silicon(IV) sulfide (SiS2) in P21/c by rev-vdW-DF2 => formation energy -0.67 eV/atom [expt.: SiS2 (Ibam): formation enthalpy -250.6 kJ/mol, or -0.8658 eV/atom (298 K)]
Ni3BaO6 in P-31m by r2SCAN+U => formation energy -1.40 eV/atom
cuprous tetrachloroaluminate (CuAlCl4) in Pc by r2SCAN+rVV10 => formation energy -1.44 eV/atom
RbPS3 in R3m by r²SCAN => formation energy -0.76 eV/atom
CrHfS3 in Pna21 by r²SCAN => largest altermagnetic splitting 0.16 eV, mean altermagnetic splitting 0.031 eV, lead of the best altermagnetic order over the best other 3.9 meV per magnetic atom
Cu2ZnSnSe2S2 in Fmm2 by r²SCAN => volume 21.4 Å³/atom
Ga2Fe5V in I41/amd by GGA-PBE => density 8.41 g/cm³, energy above competing phases 66 meV/atom, cohesive energy 4.55 eV/atom, states at Fermi level 0.88 per eV per atom
NaSrTaO4 in P4/nmm by HSE => volume 14.0 Å³/atom
KMgH2(BH4) in Cm by HSE => calculated least direct gap 4.58 eV, density 1.36 g/cm³, energy above competing phases 93 meV/atom
Mo3B2C in Cmmm by r²SCAN => formation energy -0.34 eV/atom
Mg4CdTe5 in R3m by HSE => calculated least direct gap 2.56 eV
Al2MgTe4 in R-3m by HSEsol => formation energy -0.67 eV/atom
AlScMg2Te5 in P3m1 by r2SCAN+rVV10 => formation energy -0.98 eV/atom
AgSm3C in Pm-3m by the free ion's multiplets => free f ion's effective moment at 300 K 1.6 μB
CdCs4Sb2Cl12 in R-3m by r2SCAN+rVV10 => formation energy -1.76 eV/atom
TcCu2O4Cl3 in P21 by r²SCAN => largest atomic moment 0.52 μB, magnetisation 0.00 T, lead of parallel spins over the best other order -89 meV per magnetic atom